{"compound": "Fe2OSe", "space_group": "R-3m", "method": "GGA-PBEsol", "crystallographic density Dx [g cm⁻³]": 6.948, "mean distance to the closest neighbouring atom [Å]": 2.219, "unit cell dimension a [Å]": 3.277, "c [Å]": 15.94, "⟨dNN⟩ (Fe site, 3-fold coordination) [Å]": 2.102}